Simulation summary

When CaZn2P2 in P-3m1, trigonal (uniaxial [0001] strain of -2%) is calculated with RPBE+D3, the average electron effective mass is 0.33 m0.